DFT results

Sr2Bi2Se5 (space group P-3m1) / r2SCAN+rVV10 / rms displacement along one axis at 0 K (Sr) 0.043 Å / rms displacement along one axis at 0 K (Bi) 0.038 Å / rms displacement along one axis at 0 K (Se) 0.045 Å
Ni$_2$B (space group I4/mcm) / DFT (r2SCAN) / rms displacement along one axis at 0 K (Ni) 0.038 Å / rms displacement along one axis at 0 K (B) 0.060 Å
Magnéli phase V$_4$O$_7$ / r2SCAN+U / rms displacement along one axis at 0 K (V) 0.037 Å / rms displacement along one axis at 0 K (O) 0.053 Å
Fe2CeSi2 (space group I4/mmm) / DFT (r2SCAN) / rms displacement along one axis at 0 K (Ce) 0.032 Å / rms displacement along one axis at 0 K (Fe) 0.043 Å / rms displacement along one axis at 0 K (Si) 0.048 Å
TiSi2-type TiGe$_2$ / DFT (r2SCAN) / rms displacement along one axis at 0 K (Ti) 0.040 Å / rms displacement along one axis at 0 K (Ge) 0.040 Å
KSi (space group I4$_1$/acd) / DFT (r2SCAN) / rms displacement along one axis at 0 K (K) 0.070 Å / rms displacement along one axis at 0 K (Si) 0.064 Å
AlB2-type TaB$_2$ (space group P6/mmm) / DFT (r2SCAN) / rms displacement along one axis at 0 K (Ta) 0.027 Å / rms displacement along one axis at 0 K (B) 0.052 Å
Cu4ZrTe4 (space group I-42m) / r2SCAN+rVV10 / rms displacement along one axis at 0 K (Cu) 0.051 Å / rms displacement along one axis at 0 K (Zr) 0.036 Å / rms displacement along one axis at 0 K (Te) 0.038 Å
KMgBi (space group P4/nmm) / r2SCAN+rVV10 / rms displacement along one axis at 0 K (K) 0.067 Å / rms displacement along one axis at 0 K (Mg) 0.063 Å / rms displacement along one axis at 0 K (Bi) 0.038 Å
Ho$_6$WO$_{12}$ (space group R$\bar{3}$) / DFT (r2SCAN) / rms displacement along one axis at 0 K (Ho) 0.030 Å / rms displacement along one axis at 0 K (W) 0.026 Å / rms displacement along one axis at 0 K (O) 0.054 Å
Mg$_6$HfO$_8$ (space group Fm$\bar{3}$m) / DFT (r2SCAN) / rms displacement along one axis at 0 K (Mg) 0.051 Å / rms displacement along one axis at 0 K (Hf) 0.027 Å / rms displacement along one axis at 0 K (O) 0.052 Å
Cs$_2$Te$_5$ (space group Cmcm) / r2SCAN+rVV10 / rms displacement along one axis at 0 K (Cs) 0.051 Å / rms displacement along one axis at 0 K (Te) 0.047 Å